Simulation summary

Calculations on vanadium silicide (VSi₂) (P6₂22, No. 180) (V-rich by 0.2 at.%) with PBEsol + transition-state theory with r2SCAN vibrations (remark: the same calculation in r2SCAN missed its lab check on diffusion in compounds; leaves out a mechanism that could be faster; a lower path may exist) yield an E_a(V, ⊥ c, 300 °C) for net transport, non-tracer of 5.52 eV, a log10 D of V (D in cm²/s, net transport, not tracer) at 100 °C, perpendicular to the c axis of -75.5, a log10 D of V (D in cm²/s, net transport, not tracer) at 300 °C, perpendicular to the c axis of -49.5 and a log10 D of V (D in cm²/s, net transport, not tracer) at 400 °C, perpendicular to the c axis of -42.3.